Within r²SCAN, CuTi10N8 (space group P1) is found to have a total magnetic moment per atom of 0.00 Bohr magnetons per atom.
Mo3W2Si3 (space group I4/m, no. 87) was studied in r²SCAN, where its total magnetic moment per atom equals 0.00 Bohr magnetons per atom.
Within r²SCANh, Ti11Zr2Hf2Cs8GeO35Te (space group P1, no. 1) is found to have a total magnetic moment per atom of 0.00 Bohr magnetons per atom.
Within r²SCAN, Ti9CsN12 (space group C2/m, no. 12) is found to have a total magnetic moment per atom of 0.00 Bohr magnetons per atom.
SnK3Po3 (space group P2_1/c, no. 14) was studied in r²SCAN+rVV10, where its total magnetic moment per atom equals 0.00 Bohr magnetons per atom.
Ni4CuCa3Sr3O15 (space group P1, no. 1) was studied in r²SCAN (remark: the magnetic order is undecided), where its total magnetic moment per atom equals 0.04 Bohr magnetons per atom.
Within r²SCAN+rVV10, Ta2Pb3S4 (space group R-3m, no. 166) is found to have a total magnetic moment per atom of 0.00 Bohr magnetons per atom.
Within r²SCANh, AgCaN (space group I4/mmm, no. 139) is found to have a total magnetic moment per atom of 0.00 Bohr magnetons per atom.